{"formula": "α-quartz SiO2(10-10) with 7.6 vicinal silanols per 100 Å²", "case": "etch step (*O)2Si(OH)2 + H2O(g) + H2O(g) → (*O)Si(OH)3 + *OH + H2O(g) (H2O breaking the Si-O back bond, with a second H2O as the proton's relay; once the site has reacted with 1 H2O), A_cell = 1.31 nm²", "xc": "r2SCAN+rVV10", "Si-O distance at the transition state (a bond that the reaction forms) [Å]": 1.74, "transition-state O-H distance, shorter of the two bonds made [Å]": 1.07, "O-H distance at the TS (longer of the two bonds formed) [Å]": 1.46, "transition-state O-H bond length, shorter of the two bonds broken [Å]": 1.07, "O···H distance in the TS, longer of the two bonds that break [Å]": 1.42, "silicon–oxygen separation in the transition state for the bond that breaks [Å]": 1.84}